Calculated properties

Formula  Case  Method  Remark  Result
aqueous oxidation of the Si-Si bond of Si(SiH3)(SnH3)(OH)-SiH3 (a cluster model of SiGeSn) by HO2⁻  3 further explicit waters, etchant at 1 mol/L, multistep oxidation  r2SCAN-D4/SMD//B3LYP-D4  this method missed its lab check  ΔG(separated reactants → reactant complex) at 25 °C -22.0 kJ mol⁻¹; first transition-state free energy referenced to the reactants at infinite separation (silicon–oxygen bond formation, 25 °C) 21.3 kJ mol⁻¹; ΔG(INT) vs. separated reactants (bond intact, 25 °C) 4.1 kJ mol⁻¹; TS2 free energy at 25 °C referenced to infinitely separated reactants (Si-O bond making, Si-Si and O-O bond breaking, 3 H transfers) -1.0 kJ mol⁻¹; G<sub>rel</sub> of the product complex (25 °C, reference: infinitely separated reactants) -518.3 kJ mol⁻¹
diamond cubic silicon  C–Au defect pair (C<sub>Si</sub>–Au<sub>Si</sub>), net spin 0 μB at charge +1 and 1 μB at charge 0  HISS  -  configuration coordinate displacement ΔQ for the +1/0 transition 1.54 amu^½ Å; largest shift in atomic position between the relaxed +1 and 0 charge states 0.09 Å
p(2×2) buckled-dimer reconstruction of clean Ge(100)  etch step CH2F2(g) → CH2F (on 1 Ge) + F (on 1 Ge) (CH2F2 breaking its C-F bond), 1.28 nm² cell  r2SCAN+rVV10  its k-points omit Γ, so the gap may be too wide  theoretical band gap of the thin slab before the reaction step, including surface states 0.41 eV; theoretical gap between the highest occupied and lowest unoccupied levels of the thin slab at the TS, including surface states 0.49 eV; theoretical band gap of the thin slab with adsorbed products, including surface states 0.44 eV
reaction of Si(CH<sub>3</sub>)<sub>2</sub>(NH<sub>2</sub>)–NHSiH<sub>3</sub> (model compound for SiCN) with HF and the H<sub>3</sub>O⁺ ion that cleaves the Si–N linkage in water  3 further explicit waters, etchant at 1 mol/L, its parts already together, associative path  ωB97M-V/C-PCM//B3LYP-D4  this method missed its lab check; ωB97M-V's Si-N barriers are far below those from measured etch rates  free energy of activation ΔG<sub>act</sub> (25 °C, max. rise from reactants or any prior minimum) 31.5 kJ mol⁻¹; log10 of the Eyring rate constant per bond (s⁻¹) at 25 °C and 1 M preassociated etchant 7.3